First-principles data

hexagonal NRe3 (P-6m2); DFT-HSE06; formation energy from the elements -0.09 eV/atom
hexagonal Au2InSn3 (P-6m2); r²SCAN+SOC (remark: doubtful: it includes the strain energy of another functional's geometry); formation energy from the elements 0.05 eV/atom